Task: estimate the DD-r²SCANH result for KAuS₂ [Cmcm, no. 63] (at the lattice parameters of RbAuS₂).
Answer: computed energy band gap 2.64 eV

Q: What does PET-OMat-S (machine-learned potential) give for Zr₄N [Pm3̄m, no. 221] (remark: without LO-TO splitting)?
A: The highest optical phonon frequency at Γ is 446 cm-1.

Q: What does SevenNet-l3i5 (machine-learned potential) give for YNiIn [P6̄2m, no. 189] (+1% equibiaxial strain in (101̄0))?
A: The mean atomic volume is 20.6 Å3/atom.

Task: estimate the r²SCAN+rVV10 result for Ca2CdZnO2S2 [P3m1].
Answer: compression modulus 78 GPa

Q: What does MGGAC give for TaMoCo5Ru [P4/mmm]?
A: The computed energy band gap is 0.00 eV.

Q: What does r2SCAN give for Fe2Se3 [R-3c]?
A: The E_form is -0.14 eV atom⁻¹.

Task: estimate the PBEsol result for MnWB [P4/mbm, no. 127] (at the lattice parameters of MoWB).
Answer: electronic density of states near the Fermi level (within about 0.4 eV) 0.765 states/eV per atom, spin polarisation near the Fermi level 13.68 %, G_VRH 107.0 GPa, E_VRH 256.1 GPa, C11 317.1 GPa and C12 76.55 GPa

Task: estimate the mBEEF result for Al4CN2Se [I-42m] (remark: doubtful).
Answer: directional harmonic mean hole mass ⟨1/mh*⟩⁻¹ 0.697 m_e

Q: What does r2SCAN give for CoPd2 [C2/m] (no spin)?
A: The a is 10.08 Å, the unit cell dimension b is 2.718 Å, the lattice constant c is 6.201 Å, the calculated density is 11.19 g/cm3 and the mean nearest-neighbour distance is 2.472 Å.

Task: estimate the PBEsol result for Lu4CSe3 [Cmmm].
Answer: electronic density of states near the Fermi level (within about 0.2 eV) 0.284 states/eV per atom

Q: What does mBJ give for SrB₂PtO₆ [R3̄, no. 148]?
A: The computed minimum vertical band gap is 3.413 eV.

Q: What does LAK give for AlB2-type niobium diboride?
A: The electronic density of states near the Fermi level (within about 0.2 eV) is 0.356 states/eV per atom and the Fermi velocity averaged over the Fermi surface is 8.156 10⁵ m/s.

Q: What does MACE-MPA-0 (machine-learned potential) give for CoPt2Ni3Si6 [P4mm] (+0.5% uniaxial strain along [110])?
A: The energy relative to the unstrained structure is 0.221 meV per atom and the uniaxial stress σ (positive in tension) is 1.124 GPa.

Q: What does BEEF-vdW give for YAl [Cmcm, no. 63]?
A: The mean atomic volume is 24.5 Å3/atom.

Task: estimate the PBEsol result for Pt₇In₃ [C2/m, no. 12] (pressure: 10 GPa).
Answer: electronic density of states near the Fermi level (within about 0.2 eV) 0.525 states/eV per atom

Q: What does LDA give for Ru6AlSi [P4/mmm] (remark: doubtful: it includes the strain energy of another functional's geometry)?
A: The E_form is 0.05 eV atom⁻¹.